Computed values

Crystal, Space group, System, Theory, Remark, Result
Nb₂Mo₃, "C2/m, no. 12", -, DFT-PBEsol, -, volume 16.1 Å³ per atom
PtSe2, Pa-3, -, DFT-HSE06, -, formation energy -0.18 eV per atom
MnAl, Pm-3m, "Au substituting for Mn, 1 in 16", DFT-HSE06, -, density of states within about 0.4 eV of the Fermi level 0.293 states/eV per atom; spin polarisation near the Fermi level -49.33 %; net spin moment of the cell 55.08 μB; largest spin moment on one atom 4.052 μB
ZnSeF, C2, "(100) surface, 17.0 Å film", DFT (LDA), doubtful: it includes the strain energy of another functional's geometry, surface energy 0.38 J/m²
InGaSe2, Pmma, "sheet, 1 layer", HSE06+D3, -, cleavage energy 0.18 J/m²
K₂SrCr₂O₈, "R-3m, no. 166", "neutral Sr vacancy defect, 52-atom cell, chemical potentials of the pure elements", DFT-HSE06, doubtful: it includes the strain energy of another functional's geometry, formation energy 12.47 eV
wurtzite-derived ZnSiN₂, -, "substitutional vanadium on the Si site, substitution level 1/8", SevenNet-0 (machine-learned potential), -, substitution energy 1.82 eV
Ba2CaPd3Bi4, P-4m2, "neutral Pd vacancy (5-fold site), 30-atom cell", DFT-r2SCAN, -, mean outward shift of the defect site's first shell of neighbours -0.021 Å; largest shift of a host atom 0.090 Å
K2TiBr4I2, C2/m, "(001) surface, 18.7 Å film", DFT-PBEsol, -, calculated smallest direct gap 1.258 eV
Sr₂CN₂F₂, "P-3m1, no. 164", -, DFT-r2SCAN, -, calculated widest gap near the Fermi level 4.122 eV; calculated gap between filled and empty levels 4.122 eV
YSi, "P2₁/m, no. 11", -, DFT-PBEsol, -, volume 21.1 Å³ per atom
LaRh₂P₂, "I4/mmm, no. 139", "(100) slab, d_slab = 8.3 Å", DFT-r2SCAN, -, mean distance to the nearest neighbour 2.503 Å; distance between the film's outermost nuclei 6.682 Å; shortest distance between two atoms 2.280 Å
CoNiGe, Pmc21, -, r2SCAN+rVV10, -, density of states within about 0.4 eV of the Fermi level 0.775 states/eV per atom
Nb₃Ag₂, "Fmmm, no. 69", -, DFT-PBEsol, -, bulk modulus 163 GPa
Ni₆In₂N, "Fm-3m, no. 225", -, SevenNet-0 (machine-learned potential), -, formation energy -0.10 eV per atom
Ca₃Pt₄Ga₂, "C2/m, no. 12", "(110) slab, d_slab = 7.8 Å", DFT-PBEsol, -, calculated band gap 0.00 eV
1T-TaS₂, "P-3m1, no. 164", "substitutional Ga on the Ta site, substitution level 1/9", rVV10, -, substitution energy 1.83 eV
Ag2NiAlTe4, C2, -, DFT-PBEsol, -, density of states within about 0.4 eV of the Fermi level 0.635 states/eV per atom
Hf₂TiMoSi₂, "P2₁/m, no. 11", -, DFT-PBEsol, without LO-TO splitting, highest zone-center phonon 414 cm⁻¹
PbSnSe2, R-3m, "(11-20) surface, 4.3 Å film", HISS, doubtful: it includes the strain energy of another functional's geometry, surface energy 0.14 J/m²
ScHfMn₄, "F-43m, no. 216", "substitutional Re on the Mn site, substitution level 1/16", DFT-r2SCAN, doubtful: it includes the strain energy of another functional's geometry, substitution energy -2.31 eV
Co₃Ni, "Pm-3m, no. 221", "(111) slab, d_slab = 6.0 Å", rev-vdW-DF2, doubtful, density of states within about 0.2 eV of the Fermi level 1.331 states/eV per atom; spin polarisation near the Fermi level -63.84 %
Zr₅C₂N₃, "I4/mmm, no. 139", "(110) slab, d_slab = 6.9 Å", SOGGA, -, density of states within about 0.2 eV of the Fermi level 0.275 states/eV per atom
delafossite PtCoO₂, -, "substitutional Ni on the Co site, dopant: Ni, 25%", DFT-HSE06, doubtful, density of states within about 0.4 eV of the Fermi level 0.206 states/eV per atom